Computed values

r²SCAN predicts that B substituting for Si at the coincidence interface of tetragonal MoSi2(110) with TiN(001) (one solute atom per 1.06 nm², with TiN strained 2.7% and -3.8% to fit a 6:12 surface-cell match at 1.7° rotation) (remark: this method missed its lab check; an idealized interface, with no sites tried inside the TiN) has a change in ideal work of separation per segregant atom, Rice-Wang thermodynamic model, segregant on the MoSi2 fracture surface (negative if embrittling) of 0.53 eV and a change in work of separation per unit area, solute on the MoSi2 fracture surface of 0.08 J/m2. HSE06 on r2SCAN+rVV10 geometries predicts that Pca2₁ HfO2 with 12.5% Gd on cation sites, compensated by vacancies on 3.12% of O sites (ε = 0% (biaxial), (111) film, Hf28Gd4O62 SQS supercell, uniform P reversal along the tetragonal-mediated path) (remark: the tetragonal structure is distorted; 4f levels left out) has a calculated E_g (at the transition state) of 5.60 eV.